Relaxed structures from a DFT study of Ti substituting for Al at the coincidence interface of RhAl(110) with O-terminated α-quartz SiO2(0001)

They can include metastable forms and reference structures, such as a clean host or a free molecule. Learned potentials proposed many of the starting structures, and made any amorphous part.

A slab (Al60O72Rh61Si30Ti, net moment 0.1 μB), relaxed in r2SCAN with the first 38 atoms held:
224
Lattice="0 8.4245 0 -14.8926 0 0 0 0 36.87" pbc="T T F"
Si -5.125 2.963 15.341
Si -7.641 7.001 15.289
Si -2.621 7.114 15.312
Si -10.2 2.523 15.372
Si -0.187 2.791 15.373
Si -12.622 6.789 15.406
O -1.437 8.027 15.895
O -3.936 3.695 16.121
O -11.61 2.44 16.175
O -14.025 6.661 16.205
O -8.972 6.839 16.205
O -6.437 7.47 16.239
O -1.427 2.673 16.416
O -6.325 2.757 16.416
O -9.073 2.814 16.507
O -14.063 3.468 16.507
O -3.625 6.866 16.564
O -11.574 7.216 16.624
Al -0.347 7.653 17.193
Al -12.498 3.417 17.413
Al -9.851 7.687 17.483
Al -3.614 3.521 17.828
Al -6.742 3.625 17.899
Al -0.682 3.595 17.859
Al -6.664 7.776 17.946
Al -9.608 3.59 18.023
Al -3.731 7.873 18.018
Rh -2.101 1.332 18.122
Al -12.581 7.77 18.12
Rh -14.122 1.272 18.214
Rh -8.294 1.284 18.189
Rh -11.154 1.368 18.217
Rh -5.258 1.433 18.183
Rh -11.219 5.459 18.215
Rh -14.065 5.607 18.196
Rh -8.239 5.644 18.19
Rh -5.18 5.597 18.221
Rh -2.212 5.625 18.195
O -2.749 1.036 6.498
O -8.439 1.5 6.645
O -6.136 5.408 6.627
O -11.153 5.582 6.606
O -4.101 1.057 6.681
O -13.623 1.514 6.815
O -1.945 4.704 6.778
O -10.154 6.411 7.566
O -5.234 6.354 7.574
O -12.614 2.354 7.748
O -7.537 2.225 7.77
Si -8.527 0.998 8.18
Si -3.43 1.28 8.244
Si -6.11 5.149 8.223
Si -11.075 5.22 8.18
Si -2.045 4.265 8.331
Si -13.467 1.125 8.382
O -2.78 2.787 8.406
O -10.401 3.882 8.716
O -7.963 8.017 8.658
O -12.764 8.186 8.821
O -2.748 8.322 8.807
O -5.372 3.91 8.884
O -9.789 1.352 9.118
O -0.625 3.974 9.095
O -2.642 5.586 9.11
O -4.756 1.388 9.219
O -7.347 5.527 9.181
O -12.265 5.625 9.189
O -14.658 1.447 9.414
Si -10.301 2.715 9.815
Si -7.879 6.906 9.821
Si -2.875 7.042 9.807
Si -12.751 6.987 9.907
Si -5.294 2.707 9.957
Si -0.334 2.79 10.14
O -11.739 2.402 10.496
O -9.328 6.582 10.475
O -14.214 6.783 10.52
O -4.344 6.966 10.496
O -6.758 2.419 10.594
O -1.681 2.394 10.929
O -9.271 3.175 10.969
O -1.809 7.323 11.013
O -6.887 7.451 10.974
O -4.261 3.161 11.122
O -11.75 7.338 11.13
O -14.118 3.274 11.21
Si -5.422 7.315 11.644
Si -12.656 2.884 11.743
Si -7.829 2.985 11.664
Si -10.259 7.104 11.69
Si -0.361 7.159 11.69
Si -2.863 2.931 11.886
O -9.689 0.086 12.223
O -7.355 4.411 12.238
O -5.078 0.289 12.392
O -12.023 4.199 12.416
O -14.749 0.049 12.515
O -2.446 4.347 12.542
O -12.724 1.697 12.839
O -0.383 5.969 12.781
O -5.463 6.131 12.751
O -7.978 1.952 12.901
O -10.267 6.045 12.926
O -3.006 1.81 13.03
Si -8.834 0.704 13.44
Si -6.4 4.995 13.406
Si -13.699 0.651 13.589
Si -4.081 0.746 13.585
Si -11.129 4.848 13.581
Si -1.36 4.96 13.558
O -5.506 3.806 14.016
O -0.426 3.776 14.144
O -3.325 7.839 14.069
O -7.843 8.046 14.074
O -10.203 3.737 14.289
O -12.768 7.931 14.273
O -9.878 1.15 14.602
O -7.311 5.573 14.606
O -12.121 5.423 14.739
O -14.468 1.421 14.796
O -4.811 1.446 14.835
O -2.077 5.684 14.799
Al -0.718 1.442 20.142
Al -6.705 1.459 20.132
Al -3.686 1.47 20.081
Rh -2.2 3.541 20.119
Rh -14.127 3.569 20.134
Al -6.682 5.681 20.123
Al -3.691 5.667 20.15
Al -0.729 5.673 20.113
Al -9.66 1.449 20.169
Al -12.638 1.462 20.166
Rh -11.142 3.546 20.185
Rh -8.148 3.574 20.156
Rh -5.184 3.569 20.159
Al -12.632 5.65 20.189
Al -9.666 5.677 20.159
Rh -14.136 7.742 20.19
Rh -11.119 7.767 20.183
Rh -8.161 7.779 20.182
Rh -5.185 7.797 20.162
Rh -2.221 7.8 20.172
Al -12.638 3.56 22.225
Al -9.661 3.567 22.224
Al -6.659 3.572 22.226
Al -3.695 3.567 22.212
Al -0.713 3.565 22.198
Al -12.635 7.776 22.218
Al -9.638 7.78 22.242
Al -6.683 7.787 22.221
Al -3.689 7.79 22.216
Al -0.728 7.777 22.23
Rh -14.124 1.458 22.253
Rh -11.144 1.46 22.283
Rh -8.164 1.48 22.269
Rh -5.181 1.466 22.258
Rh -2.214 1.48 22.262
Rh -14.13 5.67 22.271
Rh -11.14 5.676 22.277
Rh -8.158 5.671 22.268
Rh -5.186 5.69 22.262
Rh -2.207 5.667 22.251
Al -0.727 1.468 24.339
Rh -14.123 3.564 24.334
Rh -8.166 3.575 24.343
Rh -5.186 3.578 24.344
Rh -2.206 3.584 24.344
Rh -14.123 7.793 24.333
Rh -11.137 7.791 24.345
Rh -8.16 7.794 24.346
Rh -2.214 7.783 24.342
Al -12.636 1.467 24.369
Al -9.658 1.471 24.367
Al -6.671 1.473 24.356
Al -3.69 1.475 24.37
Rh -11.143 3.572 24.352
Al -12.634 5.678 24.353
Al -9.647 5.679 24.358
Al -6.679 5.682 24.356
Al -3.698 5.678 24.35
Al -0.717 5.679 24.357
Rh -5.19 7.791 24.353
Rh -14.115 1.449 26.434
Rh -8.175 1.47 26.419
Rh -5.195 1.5 26.433
Rh -2.184 1.474 26.428
Rh -14.107 5.691 26.385
Rh -11.133 5.681 26.407
Rh -8.167 5.685 26.418
Rh -5.196 5.655 26.423
Rh -2.214 5.672 26.42
Rh -11.154 1.472 26.453
Al -12.633 3.576 26.483
Al -9.65 3.575 26.482
Al -6.71 3.577 26.472
Al -3.693 3.569 26.488
Al -0.691 3.561 26.478
Al -12.602 7.787 26.459
Al -9.654 7.789 26.481
Al -6.682 7.79 26.484
Al -3.718 7.795 26.462
Al -0.721 7.797 26.482
Rh -11.131 3.568 28.473
Rh -8.167 3.572 28.486
Rh -2.218 3.622 28.532
Rh -14.109 3.743 28.475
Rh -14.093 7.616 28.47
Rh -2.208 7.733 28.491
Rh -11.135 7.788 28.478
Rh -8.173 7.793 28.477
Rh -5.208 7.795 28.464
Al -3.626 1.398 28.55
Al -6.704 1.463 28.648
Rh -5.206 3.566 28.551
Al -12.542 5.672 28.648
Al -9.639 5.682 28.64
Al -3.729 5.742 28.564
Al -0.766 5.667 28.631
Ti -12.856 1.475 28.672
Al -9.683 1.467 28.669
Al -6.699 5.69 28.653
Rh -0.519 1.528 28.853
Al -0.656 8.161 30.332
Al -3.685 3.558 30.365

A slab (Al60O72Rh61Si30Ti, net moment 0.1 μB), relaxed in r2SCAN with the first 38 atoms held:
224
Lattice="0 8.4245 0 -14.8926 0 0 0 0 36.87" pbc="T T F"
Si -5.125 2.963 15.341
Si -7.641 7.001 15.289
Si -2.621 7.114 15.312
Si -10.2 2.523 15.372
Si -0.187 2.791 15.373
Si -12.622 6.789 15.406
O -1.437 8.027 15.895
O -3.936 3.695 16.121
O -11.61 2.44 16.175
O -14.025 6.661 16.205
O -8.972 6.839 16.205
O -6.437 7.47 16.239
O -1.427 2.673 16.416
O -6.325 2.757 16.416
O -9.073 2.814 16.507
O -14.063 3.468 16.507
O -3.625 6.866 16.564
O -11.574 7.216 16.624
Al -0.347 7.653 17.193
Al -12.498 3.417 17.413
Al -9.851 7.687 17.483
Al -3.614 3.521 17.828
Al -6.742 3.625 17.899
Al -0.682 3.595 17.859
Al -6.664 7.776 17.946
Al -9.608 3.59 18.023
Al -3.731 7.873 18.018
Rh -2.101 1.332 18.122
Al -12.581 7.77 18.12
Rh -14.122 1.272 18.214
Rh -8.294 1.284 18.189
Rh -11.154 1.368 18.217
Rh -5.258 1.433 18.183
Rh -11.219 5.459 18.215
Rh -14.065 5.607 18.196
Rh -8.239 5.644 18.19
Rh -5.18 5.597 18.221
Rh -2.212 5.625 18.195
O -2.745 1.036 6.499
O -8.439 1.499 6.644
O -6.133 5.412 6.629
O -11.154 5.582 6.606
O -4.098 1.057 6.681
O -13.623 1.513 6.815
O -1.945 4.702 6.779
O -10.154 6.41 7.567
O -5.232 6.356 7.578
O -12.613 2.353 7.748
O -7.537 2.224 7.768
Si -8.527 0.997 8.179
Si -3.428 1.28 8.244
Si -11.075 5.219 8.18
Si -6.108 5.151 8.224
Si -2.045 4.265 8.332
Si -13.467 1.124 8.382
O -2.779 2.787 8.407
O -10.401 3.881 8.715
O -7.963 8.016 8.657
O -12.764 8.185 8.82
O -2.747 8.322 8.808
O -5.371 3.91 8.883
O -9.788 1.352 9.118
O -0.624 3.974 9.096
O -2.641 5.587 9.11
O -4.756 1.388 9.217
O -7.346 5.526 9.182
O -12.265 5.624 9.189
O -14.658 1.447 9.414
Si -10.3 2.715 9.815
Si -7.878 6.906 9.821
Si -2.874 7.042 9.807
Si -12.751 6.986 9.907
Si -5.293 2.706 9.956
Si -0.333 2.79 10.14
O -11.738 2.402 10.496
O -9.327 6.581 10.476
O -14.213 6.783 10.521
O -4.344 6.966 10.496
O -6.757 2.419 10.593
O -1.68 2.394 10.93
O -9.27 3.175 10.968
O -1.808 7.323 11.014
O -6.887 7.452 10.974
O -4.26 3.16 11.12
O -11.749 7.338 11.13
O -14.117 3.274 11.21
Si -5.421 7.315 11.644
Si -12.655 2.884 11.743
Si -7.828 2.985 11.664
Si -10.259 7.104 11.69
Si -0.36 7.159 11.69
Si -2.863 2.931 11.886
O -9.689 0.086 12.223
O -7.354 4.411 12.237
O -5.078 0.289 12.392
O -12.022 4.199 12.415
O -14.748 0.049 12.515
O -2.446 4.347 12.542
O -12.723 1.697 12.84
O -0.383 5.97 12.782
O -5.463 6.132 12.751
O -7.977 1.951 12.9
O -10.267 6.045 12.926
O -3.006 1.811 13.03
Si -8.833 0.705 13.44
Si -6.4 4.995 13.406
Si -13.698 0.651 13.589
Si -4.081 0.746 13.585
Si -11.129 4.848 13.581
Si -1.36 4.96 13.558
O -5.506 3.807 14.017
O -0.426 3.775 14.144
O -3.324 7.839 14.069
O -7.843 8.046 14.074
O -10.203 3.737 14.289
O -12.767 7.931 14.273
O -9.878 1.15 14.602
O -7.311 5.573 14.606
O -12.121 5.423 14.739
O -14.468 1.421 14.796
O -4.811 1.446 14.835
O -2.077 5.683 14.799
Al -0.718 1.442 20.142
Al -6.706 1.459 20.131
Al -3.685 1.47 20.08
Rh -2.199 3.541 20.12
Rh -14.127 3.568 20.135
Al -6.683 5.681 20.122
Al -3.69 5.667 20.149
Al -0.729 5.673 20.113
Al -9.66 1.449 20.169
Al -12.638 1.462 20.166
Rh -11.142 3.545 20.184
Rh -8.148 3.574 20.156
Rh -5.184 3.569 20.158
Al -12.633 5.65 20.189
Al -9.665 5.677 20.158
Rh -14.136 7.744 20.192
Rh -11.118 7.767 20.183
Rh -8.161 7.779 20.182
Rh -5.185 7.797 20.161
Rh -2.22 7.8 20.173
Al -12.638 3.561 22.224
Al -9.66 3.567 22.222
Al -6.661 3.572 22.224
Al -3.694 3.565 22.208
Al -0.712 3.565 22.198
Al -12.634 7.776 22.217
Al -9.637 7.781 22.242
Al -6.684 7.788 22.22
Al -3.688 7.791 22.215
Al -0.728 7.776 22.231
Rh -14.123 1.457 22.259
Rh -11.145 1.46 22.285
Rh -8.164 1.481 22.27
Rh -5.181 1.466 22.256
Rh -2.21 1.479 22.267
Rh -14.13 5.671 22.271
Rh -11.138 5.676 22.274
Rh -8.159 5.672 22.27
Rh -5.186 5.69 22.26
Rh -2.207 5.667 22.252
Rh -14.12 3.578 24.337
Rh -11.14 3.578 24.348
Rh -8.168 3.577 24.346
Rh -5.188 3.58 24.338
Rh -2.207 3.585 24.344
Al -12.629 5.679 24.347
Al -3.699 5.678 24.345
Rh -14.12 7.78 24.337
Rh -11.137 7.786 24.346
Rh -8.161 7.795 24.349
Rh -2.214 7.78 24.343
Al -12.64 1.468 24.369
Al -9.658 1.472 24.369
Al -6.669 1.474 24.355
Al -3.691 1.475 24.367
Al -0.717 1.467 24.354
Al -9.647 5.68 24.363
Al -6.68 5.683 24.355
Al -0.718 5.68 24.365
Rh -5.191 7.792 24.35
Rh -14.121 1.452 26.422
Rh -11.142 1.475 26.43
Rh -8.167 1.472 26.422
Rh -5.195 1.503 26.437
Rh -2.195 1.474 26.432
Rh -14.111 5.689 26.426
Rh -11.143 5.68 26.417
Rh -8.168 5.686 26.421
Rh -5.194 5.656 26.419
Rh -2.207 5.67 26.441
Al -12.626 3.571 26.465
Al -9.656 3.578 26.492
Al -6.709 3.579 26.469
Al -3.705 3.572 26.472
Al -0.695 3.554 26.466
Al -12.604 7.792 26.451
Al -9.656 7.789 26.484
Al -6.681 7.791 26.482
Al -3.723 7.794 26.452
Al -0.714 7.804 26.479
Rh -11.158 3.567 28.481
Rh -8.165 3.579 28.486
Rh -2.239 3.631 28.513
Rh -14.102 3.674 28.46
Rh -14.079 7.718 28.471
Rh -2.22 7.732 28.474
Rh -11.141 7.801 28.475
Rh -8.172 7.794 28.477
Rh -5.209 7.799 28.461
Al -3.623 1.401 28.567
Al -9.662 1.476 28.635
Rh -5.211 3.57 28.552
Al -9.665 5.682 28.632
Al -6.693 5.697 28.65
Al -3.729 5.75 28.578
Al -12.728 1.476 28.653
Al -6.698 1.464 28.651
Al -12.586 5.685 28.686
Ti -0.666 5.651 28.65
Rh -0.654 1.517 28.818
Al -0.699 8.158 30.348
Al -3.699 3.578 30.374

A slab (Al60O72Rh61Si30Ti, net moment 0.1 μB), relaxed in r2SCAN with the first 38 atoms held:
224
Lattice="0 8.4245 0 -14.8926 0 0 0 0 36.87" pbc="T T F"
Si -5.125 2.963 15.341
Si -7.641 7.001 15.289
Si -2.621 7.114 15.312
Si -10.2 2.523 15.372
Si -0.187 2.791 15.373
Si -12.622 6.789 15.406
O -1.437 8.027 15.895
O -3.936 3.695 16.121
O -11.61 2.44 16.175
O -14.025 6.661 16.205
O -8.972 6.839 16.205
O -6.437 7.47 16.239
O -1.427 2.673 16.416
O -6.325 2.757 16.416
O -9.073 2.814 16.507
O -14.063 3.468 16.507
O -3.625 6.866 16.564
O -11.574 7.216 16.624
Al -0.347 7.653 17.193
Al -12.498 3.417 17.413
Al -9.851 7.687 17.483
Al -3.614 3.521 17.828
Al -6.742 3.625 17.899
Al -0.682 3.595 17.859
Al -6.664 7.776 17.946
Al -9.608 3.59 18.023
Al -3.731 7.873 18.018
Rh -2.101 1.332 18.122
Al -12.581 7.77 18.12
Rh -14.122 1.272 18.214
Rh -8.294 1.284 18.189
Rh -11.154 1.368 18.217
Rh -5.258 1.433 18.183
Rh -11.219 5.459 18.215
Rh -14.065 5.607 18.196
Rh -8.239 5.644 18.19
Rh -5.18 5.597 18.221
Rh -2.212 5.625 18.195
O -2.747 1.036 6.499
O -8.44 1.498 6.644
O -6.135 5.411 6.628
O -11.154 5.582 6.607
O -4.1 1.055 6.681
O -13.623 1.513 6.816
O -1.946 4.702 6.778
O -10.154 6.41 7.567
O -5.233 6.356 7.577
O -12.613 2.353 7.749
O -7.538 2.223 7.768
Si -8.527 0.997 8.18
Si -3.429 1.279 8.244
Si -11.075 5.219 8.18
Si -6.109 5.15 8.224
Si -2.045 4.264 8.332
Si -13.467 1.124 8.382
O -2.779 2.786 8.406
O -10.401 3.881 8.716
O -7.963 8.016 8.658
O -12.764 8.185 8.821
O -2.747 8.321 8.808
O -5.371 3.91 8.883
O -9.789 1.351 9.118
O -0.624 3.973 9.095
O -2.641 5.585 9.111
O -4.756 1.388 9.219
O -7.347 5.526 9.182
O -12.265 5.624 9.19
O -14.658 1.446 9.415
Si -10.3 2.715 9.815
Si -7.879 6.906 9.822
Si -2.874 7.041 9.808
Si -12.751 6.986 9.907
Si -5.294 2.707 9.956
Si -0.333 2.789 10.14
O -11.738 2.402 10.496
O -9.327 6.581 10.476
O -14.214 6.783 10.521
O -4.344 6.965 10.496
O -6.757 2.419 10.593
O -1.681 2.394 10.93
O -9.271 3.175 10.968
O -1.808 7.322 11.014
O -6.887 7.451 10.974
O -4.26 3.161 11.121
O -11.75 7.338 11.13
O -14.117 3.274 11.21
Si -5.421 7.315 11.644
Si -12.655 2.884 11.743
Si -7.829 2.985 11.664
Si -10.259 7.104 11.69
Si -0.36 7.159 11.691
Si -2.863 2.932 11.886
O -9.689 0.086 12.223
O -7.355 4.411 12.238
O -5.077 0.289 12.391
O -12.022 4.199 12.415
O -14.748 0.049 12.515
O -2.446 4.347 12.542
O -12.724 1.698 12.84
O -0.383 5.97 12.783
O -5.463 6.132 12.752
O -7.977 1.951 12.9
O -10.267 6.045 12.927
O -3.006 1.811 13.03
Si -8.833 0.705 13.44
Si -6.4 4.995 13.406
Si -13.698 0.651 13.589
Si -4.081 0.746 13.584
Si -11.129 4.848 13.581
Si -1.36 4.96 13.558
O -5.506 3.806 14.016
O -0.426 3.775 14.144
O -3.324 7.84 14.069
O -7.843 8.046 14.074
O -10.203 3.737 14.289
O -12.767 7.931 14.273
O -9.878 1.15 14.602
O -7.311 5.573 14.606
O -12.121 5.423 14.739
O -14.468 1.421 14.797
O -4.811 1.446 14.835
O -2.077 5.683 14.799
Al -0.718 1.443 20.141
Al -6.706 1.459 20.132
Al -3.686 1.471 20.081
Rh -2.2 3.542 20.118
Rh -14.127 3.568 20.135
Al -6.682 5.681 20.123
Al -3.691 5.667 20.149
Al -0.728 5.673 20.113
Al -9.659 1.449 20.169
Al -12.639 1.462 20.165
Rh -11.142 3.545 20.184
Rh -8.149 3.575 20.158
Rh -5.185 3.57 20.16
Al -12.632 5.65 20.188
Al -9.666 5.677 20.16
Rh -14.136 7.743 20.19
Rh -11.118 7.767 20.183
Rh -8.161 7.778 20.184
Rh -5.186 7.796 20.162
Rh -2.221 7.801 20.172
Al -12.637 3.562 22.224
Al -9.662 3.567 22.224
Al -6.661 3.571 22.227
Al -3.695 3.567 22.209
Al -0.712 3.567 22.197
Rh -2.207 5.667 22.249
Al -12.635 7.776 22.217
Al -9.638 7.78 22.242
Al -6.684 7.788 22.222
Al -3.688 7.792 22.213
Al -0.726 7.777 22.228
Rh -14.123 1.458 22.257
Rh -11.147 1.46 22.283
Rh -8.164 1.481 22.27
Rh -5.182 1.466 22.257
Rh -2.208 1.481 22.262
Rh -14.13 5.672 22.271
Rh -11.14 5.676 22.276
Rh -8.159 5.671 22.274
Rh -5.187 5.69 22.265
Rh -14.12 3.575 24.334
Rh -8.171 3.568 24.349
Rh -5.185 3.574 24.346
Rh -2.204 3.585 24.342
Al -3.696 5.678 24.347
Rh -14.121 7.787 24.335
Rh -11.142 7.786 24.344
Rh -2.209 7.784 24.336
Al -12.64 1.468 24.374
Al -9.667 1.471 24.362
Al -6.669 1.473 24.362
Al -3.683 1.477 24.357
Al -0.717 1.47 24.351
Rh -11.145 3.577 24.35
Al -12.633 5.679 24.355
Al -9.649 5.679 24.362
Al -6.682 5.682 24.356
Al -0.717 5.681 24.358
Rh -8.164 7.802 24.351
Rh -5.187 7.797 24.352
Rh -14.128 1.455 26.423
Rh -11.138 1.472 26.432
Rh -8.164 1.469 26.449
Rh -2.192 1.479 26.428
Rh -14.108 5.695 26.402
Rh -11.137 5.678 26.421
Rh -8.168 5.684 26.42
Rh -5.195 5.66 26.42
Rh -2.215 5.676 26.417
Al -3.706 7.794 26.443
Rh -5.192 1.501 26.461
Al -12.637 3.574 26.483
Al -9.665 3.578 26.488
Al -6.707 3.583 26.468
Al -3.686 3.578 26.48
Al -0.689 3.563 26.468
Al -12.609 7.792 26.461
Al -9.669 7.784 26.477
Al -6.681 7.784 26.474
Al -0.711 7.806 26.477
Rh -11.151 3.552 28.485
Rh -8.176 3.574 28.487
Rh -5.2 3.587 28.547
Rh -14.121 3.673 28.462
Rh -2.213 3.653 28.527
Rh -14.096 7.685 28.476
Rh -2.209 7.707 28.472
Rh -11.145 7.798 28.478
Rh -8.184 7.788 28.472
Rh -5.188 7.801 28.454
Ti -6.706 1.448 28.641
Al -3.577 1.4 28.583
Al -12.764 1.472 28.644
Al -6.697 5.694 28.642
Al -3.716 5.739 28.58
Al -0.704 5.671 28.607
Al -9.672 1.47 28.697
Al -12.589 5.668 28.652
Al -9.691 5.675 28.653
Rh -0.661 1.503 28.843
Al -0.708 8.137 30.344
Al -3.683 3.554 30.369

A slab (Al60O72Rh61Si30Ti, net moment 0.1 μB), relaxed in r2SCAN with the first 38 atoms held:
224
Lattice="0 8.4245 0 -14.8926 0 0 0 0 36.87" pbc="T T F"
Si -5.125 2.963 15.341
Si -7.641 7.001 15.289
Si -2.621 7.114 15.312
Si -10.2 2.523 15.372
Si -0.187 2.791 15.373
Si -12.622 6.789 15.406
O -1.437 8.027 15.895
O -3.936 3.695 16.121
O -11.61 2.44 16.175
O -14.025 6.661 16.205
O -8.972 6.839 16.205
O -6.437 7.47 16.239
O -1.427 2.673 16.416
O -6.325 2.757 16.416
O -9.073 2.814 16.507
O -14.063 3.468 16.507
O -3.625 6.866 16.564
O -11.574 7.216 16.624
Al -0.347 7.653 17.193
Al -12.498 3.417 17.413
Al -9.851 7.687 17.483
Al -3.614 3.521 17.828
Al -6.742 3.625 17.899
Al -0.682 3.595 17.859
Al -6.664 7.776 17.946
Al -9.608 3.59 18.023
Al -3.731 7.873 18.018
Rh -2.101 1.332 18.122
Al -12.581 7.77 18.12
Rh -14.122 1.272 18.214
Rh -8.294 1.284 18.189
Rh -11.154 1.368 18.217
Rh -5.258 1.433 18.183
Rh -11.219 5.459 18.215
Rh -14.065 5.607 18.196
Rh -8.239 5.644 18.19
Rh -5.18 5.597 18.221
Rh -2.212 5.625 18.195
O -2.749 1.035 6.499
O -8.44 1.499 6.645
O -6.136 5.409 6.628
O -11.154 5.582 6.607
O -4.101 1.056 6.682
O -13.624 1.513 6.816
O -1.946 4.702 6.779
O -10.154 6.41 7.567
O -5.234 6.354 7.575
O -12.614 2.353 7.75
O -7.538 2.224 7.77
Si -8.527 0.997 8.18
Si -3.429 1.279 8.245
Si -6.11 5.149 8.223
Si -11.075 5.219 8.181
Si -2.045 4.263 8.332
Si -13.467 1.123 8.383
O -2.779 2.786 8.407
O -10.401 3.881 8.716
O -7.963 8.016 8.658
O -12.765 8.184 8.821
O -2.747 8.321 8.808
O -5.371 3.909 8.883
O -9.788 1.351 9.119
O -0.624 3.973 9.095
O -2.641 5.585 9.111
O -4.755 1.387 9.22
O -7.346 5.526 9.182
O -12.265 5.623 9.19
O -14.658 1.445 9.416
Si -10.3 2.714 9.815
Si -7.878 6.906 9.822
Si -2.874 7.041 9.808
Si -12.751 6.986 9.907
Si -5.294 2.707 9.957
Si -0.333 2.789 10.14
O -11.738 2.402 10.497
O -9.327 6.581 10.476
O -14.214 6.782 10.521
O -4.343 6.965 10.496
O -6.757 2.419 10.594
O -1.681 2.394 10.93
O -9.271 3.175 10.969
O -1.808 7.322 11.014
O -6.887 7.451 10.974
O -4.26 3.162 11.122
O -11.75 7.338 11.13
O -14.118 3.273 11.21
Si -5.421 7.315 11.644
Si -12.655 2.884 11.743
Si -7.829 2.985 11.664
Si -10.259 7.104 11.69
Si -0.36 7.159 11.691
Si -2.863 2.932 11.886
O -9.689 0.086 12.223
O -7.355 4.411 12.238
O -5.077 0.289 12.391
O -12.022 4.199 12.415
O -14.748 0.049 12.514
O -2.445 4.348 12.542
O -12.723 1.698 12.84
O -0.383 5.97 12.783
O -5.463 6.132 12.752
O -7.978 1.952 12.901
O -10.267 6.045 12.927
O -3.006 1.811 13.031
Si -8.833 0.705 13.44
Si -6.4 4.995 13.406
Si -13.698 0.651 13.589
Si -4.081 0.746 13.584
Si -11.129 4.848 13.581
Si -1.36 4.96 13.559
O -5.506 3.806 14.017
O -0.426 3.775 14.144
O -3.324 7.84 14.069
O -7.842 8.046 14.074
O -10.203 3.737 14.289
O -12.767 7.931 14.273
O -9.878 1.15 14.602
O -7.311 5.573 14.606
O -12.121 5.423 14.739
O -14.468 1.421 14.796
O -4.812 1.446 14.835
O -2.077 5.683 14.8
Al -0.718 1.442 20.141
Al -6.707 1.459 20.133
Al -3.686 1.47 20.081
Rh -2.2 3.541 20.116
Rh -14.127 3.568 20.132
Al -6.684 5.681 20.124
Al -3.692 5.667 20.149
Al -0.729 5.673 20.113
Al -9.659 1.449 20.171
Al -12.637 1.462 20.166
Rh -11.141 3.546 20.185
Rh -8.149 3.574 20.159
Rh -5.186 3.569 20.158
Al -12.631 5.65 20.189
Al -9.665 5.677 20.161
Rh -14.135 7.743 20.188
Rh -11.118 7.767 20.184
Rh -8.162 7.779 20.185
Rh -5.187 7.797 20.162
Rh -2.222 7.799 20.17
Al -12.636 3.562 22.224
Al -9.661 3.568 22.227
Al -6.661 3.572 22.229
Al -3.696 3.566 22.208
Al -0.713 3.566 22.194
Rh -2.208 5.667 22.246
Al -12.634 7.776 22.218
Al -9.637 7.78 22.247
Al -6.685 7.788 22.223
Al -3.688 7.791 22.214
Al -0.728 7.777 22.226
Rh -14.122 1.457 22.252
Rh -11.144 1.461 22.286
Rh -8.165 1.481 22.275
Rh -5.183 1.467 22.256
Rh -2.212 1.479 22.26
Rh -14.13 5.672 22.266
Rh -11.139 5.677 22.277
Rh -8.159 5.672 22.274
Rh -5.187 5.691 22.261
Al -0.718 1.47 24.342
Rh -14.121 3.575 24.324
Rh -5.186 3.581 24.343
Rh -2.205 3.584 24.333
Al -3.696 5.678 24.348
Rh -14.123 7.785 24.33
Rh -11.139 7.787 24.348
Rh -2.211 7.783 24.336
Al -12.642 1.469 24.369
Al -9.66 1.472 24.374
Al -6.667 1.474 24.36
Al -3.69 1.477 24.364
Rh -11.142 3.579 24.354
Rh -8.168 3.577 24.353
Al -12.635 5.68 24.354
Al -9.65 5.681 24.367
Al -6.679 5.683 24.36
Al -0.718 5.679 24.353
Rh -8.161 7.795 24.356
Rh -5.19 7.792 24.35
Rh -14.125 1.461 26.402
Rh -11.148 1.474 26.431
Rh -8.166 1.471 26.427
Rh -5.188 1.503 26.437
Rh -2.192 1.483 26.41
Rh -14.11 5.699 26.397
Rh -11.143 5.682 26.424
Rh -8.167 5.687 26.428
Rh -5.193 5.657 26.425
Rh -2.212 5.678 26.411
Al -3.717 7.798 26.445
Al -12.639 3.575 26.471
Al -9.657 3.577 26.496
Al -6.704 3.578 26.475
Al -3.69 3.575 26.483
Al -0.689 3.573 26.459
Al -12.614 7.797 26.452
Al -9.66 7.791 26.491
Al -6.676 7.792 26.487
Al -0.712 7.807 26.47
Rh -11.16 3.559 28.478
Rh -8.161 3.576 28.492
Rh -2.213 3.647 28.521
Rh -14.11 3.661 28.454
Rh -14.119 7.687 28.507
Rh -2.187 7.7 28.504
Rh -11.163 7.799 28.476
Rh -8.168 7.79 28.483
Rh -5.185 7.799 28.46
Al -3.577 1.387 28.563
Al -9.669 1.471 28.626
Al -6.685 1.462 28.644
Rh -5.195 3.564 28.554
Al -9.675 5.678 28.63
Al -6.682 5.691 28.644
Al -3.714 5.743 28.569
Al -12.77 1.463 28.659
Al -12.61 5.674 28.652
Al -0.7 5.656 28.665
Rh -0.664 1.533 28.966
Ti -0.709 8.364 30.331
Al -3.68 3.562 30.37
